Calculated properties

Compound  Space group  Theory  Result
ZrV2Mo  #71  r²SCAN  colour parameter L* 79; CIELAB a* 3; CIELAB b* (+ yellow, − blue) 0.00; chroma (C*ab) 3
Hf2NbSe6  #12  r2SCAN+rVV10  product of resistivity and electron mean free path along the least favourable axis 262 ×10⁻¹⁶ Ω m²
MgMnCu4Ga2  #123  r²SCAN  dip position in the reflection spectrum 530 nm; dip reflectance 49 %
In6Ga3Sn  #155  r²SCAN  mean atoms-in-molecules (AIM) charge on In 0.16 e; mean atoms-in-molecules (AIM) charge on Ga -0.23 e; mean atoms-in-molecules (AIM) charge on Sn -0.27 e
Cs2NpBr6  Fm-3m  r2SCAN+U  mean atoms-in-molecules (AIM) charge on Cs 0.88 e; mean atoms-in-molecules (AIM) charge on Np 2.15 e; mean atoms-in-molecules (AIM) charge on Br -0.65 e
Ti2AgIn4  #139  r²SCAN  net magnetization 0.0 μB per atom
Ca2ScMgO  #123  r²SCAN  intensity reflection coefficient at 450 nm 36 %; intensity reflection coefficient at 550 nm 43 %; intensity reflection coefficient at 633 nm 44 %; intensity reflection coefficient at 650 nm 45 %
Na4PbF6  #63  HSE06  computed band gap 6.1 eV